Simulation summary

* HfGeO₄ in I4₁/a: HSE06 E_form -2.68 eV atom⁻¹
* L11 NiCu in R-3m: OFR2 E_form 0.02 eV atom⁻¹